Computed values

According to PBEsol, a 6-atom Ir cluster on bare TiN(111), ending in Ti (lowest heaped or upright form) (remark: the slab's magnetism may be an artefact) has a shortest Ir-Ir distance in the cluster of 2.50 Å, a closest contact with a surface Ti atom of 2.31 Å, a qB(cluster) of -4.64 e, a Σm_Hirshfeld over the cluster atoms (spin only) of 0.0 μ_B and an adhesion energy relative to the free cluster frozen in its supported geometry (positive = bound) of 25.07 eV.
According to r²SCAN+rVV10, cluster of 5 Ir atoms on Ag(111) (lowest heaped or upright form) has a shortest Ir-Ir distance in the cluster of 2.41 Å, a closest contact with a surface Ag atom of 2.69 Å, a qB(cluster) of -0.37 e, a Σm_Hirshfeld over the cluster atoms (spin only) of 4.7 μ_B and an adhesion energy relative to the free cluster frozen in its supported geometry (positive = bound) of 8.02 eV.
According to r²SCAN+rVV10, 4-atom Ir cluster on the Ir(111) surface (lowest flat-lying form) has a shortest Ir-Ir distance in the cluster of 2.56 Å, a closest contact with a surface Ir atom of 2.54 Å, a qB(cluster) of -0.12 e, a Σm_Hirshfeld over the cluster atoms (spin only) of 3.5 μ_B and an adhesion energy relative to the free cluster frozen in its supported geometry (positive = bound) of 12.67 eV.
According to r²SCAN+rVV10, Ir_2 on monolayer h-BN (lowest heaped or upright form) has a shortest Ir-Ir distance in the cluster of 2.23 Å, a closest contact with a surface N atom of 2.20 Å, a qB(cluster) of 0.00 e, a Σm_Hirshfeld over the cluster atoms (spin only) of 3.8 μ_B and an adhesion energy relative to the free cluster frozen in its supported geometry (positive = bound) of 1.25 eV.